DFT results

germanium (Ge), substitutional Ta dopant (Ta_Ge), at the measured lattice, charge -1, spin 1, about Td symmetry, nucleus: Ge with 4 Ge at 2.44 to 2.45 Å, 6.19 Å from the atom with the most spin, mean of 12 alike / DD-PBE0 on HSE06 geometries (remark: the isotropic part lacks core polarization) / ⁷³Ge isotropic HF parameter a -0.58 MHz / anisotropic ⁷³Ge hyperfine coupling constant b (A∥ = a + 2b) -0.09 MHz
rutile germanium(IV) oxide (space group P4₂/mnm), Mn substituting for Ge (Mn_Ge), charge -1, spin 2, about D2h symmetry, nucleus: Ge with 6 O at 1.81 to 1.92 Å, 3.45 Å from the atom with the most spin, mean of 4 alike / r²SCAN on HSE06 geometries (remark: the isotropic part lacks core polarization) / ⁷³Ge isotropic HF parameter a -4.16 MHz / anisotropic ⁷³Ge hyperfine coupling constant b (A∥ = a + 2b) -0.10 MHz
zinc-blende SiGe, Mn interstitial (Mnᵢ), an ordered alloy, charge +1, spin 2, about C3v symmetry, nucleus: Ge with 4 Si at 2.39 to 2.47 Å and 1 Mn at 2.83 Å, 2.83 Å from the atom with the most spin, mean of 3 alike / PBEsol on HSE06 geometries (remark: the isotropic part lacks core polarization) / ⁷³Ge isotropic HF parameter a -1.95 MHz / anisotropic ⁷³Ge hyperfine coupling constant b (A∥ = a + 2b) 0.17 MHz
monoclinic ZrO2 (space group P21/c), Ge on Zr's site next to Nb on Zr's site, charge 0, spin 1/2, about C1 symmetry, nucleus: Ge with 3 O at 1.84 to 1.86 Å, part of the defect and with the most spin / HSE06 (remark: this charge is never the stable one; the isotropic part lacks core polarization) / ⁷³Ge isotropic HF parameter a -1054 MHz / anisotropic ⁷³Ge hyperfine coupling constant b (A∥ = a + 2b) -15.7 MHz
4H-carborundum, Ge substituting for Si paired with O substituting for C (Ge_Si–O_C), 4H polytype, charge +1, spin 1/2, on the hexagonal site of C and the quasi-cubic site of Si, about Cs symmetry, nucleus: Ge with 3 C at 1.93 Å, part of the defect and with the most spin / DD-PBE0 on HSE06 geometries (remark: the isotropic part lacks core polarization) / ⁷³Ge isotropic HF parameter a -182 MHz / anisotropic ⁷³Ge hyperfine coupling constant b (A∥ = a + 2b) -25.7 MHz
aluminium nitride (AlN), Ge substituting for Al paired with O substituting for N (Ge_Al–O_N), charge -1, spin 1/2, about C1 symmetry, nucleus: Ge with 2 N at 1.98 to 2.02 Å, part of the defect and with the most spin / PBEsol on HSE06 geometries (remark: this charge is never the stable one; the isotropic part lacks core polarization) / ⁷³Ge isotropic HF parameter a -2.00 MHz / anisotropic ⁷³Ge hyperfine coupling constant b (A∥ = a + 2b) -17.8 MHz
cubic yttrium sesquioxide, Ge substituting for Y paired with N substituting for O (Ge_Y–N_O), charge +3, spin 1/2, on the Y site with 6 O at a mean 2.28 Å, about C1 symmetry, nucleus: Ge with 4 O at 1.85 to 1.94 Å and 1 N at 1.90 Å, part of the defect, 1.9 Å from the atom with the most spin / HSE06 (remark: the isotropic part lacks core polarization) / ⁷³Ge isotropic HF parameter a 22.5 MHz / anisotropic ⁷³Ge hyperfine coupling constant b (A∥ = a + 2b) 0.52 MHz
α-quartz SiO2 (space group P3221), Ge on Si's site next to S on O's site, charge -1, spin 1/2, about C1 symmetry, nucleus: Ge with 3 O at 1.81 to 1.84 Å and 1 S at 2.39 Å, part of the defect and with the most spin / HSE06 (remark: a lower, rearranged state exists; the isotropic part lacks core polarization) / ⁷³Ge isotropic HF parameter a -720 MHz / anisotropic ⁷³Ge hyperfine coupling constant b (A∥ = a + 2b) -11.5 MHz